First-principles data

r²SCAN+U+rVV10 run on PbMn5Cl12 [C2/m] finished: in-plane conduction-band effective mass = 1.4 mₑ, density-of-states mass of conduction electrons = 3.8 mₑ, NC (300 K) = 1.9e+20 cm⁻³, energy offset of the next same-spin conduction band = 0.00 eV, energy distance to the bottom of the conduction band of opposite spin = 0.28 eV, hole effective mass mh* = 7.1 mₑ
r²SCAN run on Pd2Pt4Sn [P1] finished: tin 5p occupation number per atom = 2.5, occupied Sn 5p band center relative to the Fermi level = -4.83 eV